Simulation summary

| Crystal | Symmetry | System | Functional | Remark | Result |
|---|---|---|---|---|---|
| Hf2V2CN3 | Cmmm | - | r²SCAN+rVV10 | - | average DOS within approximately ±0.2 eV of the Fermi level 0.477 states/eV per atom |
| BaLi2AlS4 (barium lithium aluminum sulfide) | I222 | - | vdW-DF-C09 | - | average DOS within approximately ±0.2 eV of the Fermi level 0.968 states/eV per atom |
| MoPt4 intermetallic | I4/m | -0.5% (001) biaxial strain | DFT-r2SCAN | - | average DOS within approximately ±0.2 eV of the Fermi level 0.875 states/eV per atom; elastic strain energy 0.916 meV per atom; ⟨σ∥⟩ (tension positive) -1.937 GPa |
| Ta2VB4 (tantalum vanadium boride) | Immm | - | DFT-PBEsol | - | average DOS within approximately ±0.2 eV of the Fermi level 0.353 states/eV per atom; GH 220.9 GPa; E_VRH 531.1 GPa; ν (Hill average) 0.202; isotropic aggregate VP 7.285 km s⁻¹; polycrystalline shear wave velocity 4.450 km s⁻¹ |
| AgBPbO4 | I-4 | using the AgBGeO4 cell parameters | r²SCAN+rVV10 | - | average DOS within approximately ±0.2 eV of the Fermi level 0.219 states/eV per atom |
| Pt2AgIn intermetallic | P4/mmm | - | optB86b-vdW | - | average DOS within approximately ±0.2 eV of the Fermi level 0.248 states/eV per atom; ⟨vF⟩ 5.764 10⁵ m/s |
| GeSi6C | P3m1 | - | DFT-PBEsol | - | average DOS within approximately ±0.2 eV of the Fermi level 0.111 states/eV per atom |
| HfZn2 intermetallic | P-3m1 | - | LDA (VWN) | - | average DOS within approximately ±0.2 eV of the Fermi level 0.378 states/eV per atom |
| CaY2Te3 (calcium yttrium telluride) | P-3m1 | - | DFT-r2SCAN | - | average DOS within approximately ±0.2 eV of the Fermi level 0.382 states/eV per atom; unscreened plasma energy averaged over polarisation directions 2.909 eV; intraband plasma frequency ωp (E ∥ ab) 3.452 eV; intraband plasma frequency ωp (E ∥ c) 1.243 eV; ρ0λ averaged over transport directions 32.50 10⁻¹⁶ Ω m²; basal-plane ρλ 23.33 10⁻¹⁶ Ω m² |
| CaNiAgSi2 | I-4m2 | - | HSE12s | - | average DOS within approximately ±0.2 eV of the Fermi level 0.366 states/eV per atom; GH 42.13 GPa; E_VRH 110.5 GPa; elastic tensor component C11 154.4 GPa; elastic tensor component C12 46.92 GPa; elastic tensor component C13 79.72 GPa |
| HfVSe2Te2 | P-3m1 | - | r²SCAN+D3(BJ) | - | average DOS within approximately ±0.2 eV of the Fermi level 0.519 states/eV per atom; spin polarization near the Fermi level 68.59 %; highest spin magnetic moment among all atomic sites 1.625 μ_B |
| B2 CoAl | - | - | HISS | - | average DOS within approximately ±0.2 eV of the Fermi level 0.177 states/eV per atom; ⟨vF⟩ 3.644 10⁵ m/s |
| CaAl | P63/mmc | - | DFT-r2SCAN | doubtful | average DOS within approximately ±0.2 eV of the Fermi level 0.477 states/eV per atom |
| Mg2AuRh intermetallic | P4/mmm | - | DFT (LDA) | - | average DOS within approximately ±0.2 eV of the Fermi level 0.262 states/eV per atom |
| ScLa | P-6m2 | - | DFT-HSE06 | - | average DOS within approximately ±0.2 eV of the Fermi level 1.331 states/eV per atom; ⟨vF⟩ 2.727 10⁵ m/s |
| VTiCN | I41md | - | rSCAN | - | average DOS within approximately ±0.2 eV of the Fermi level 0.490 states/eV per atom |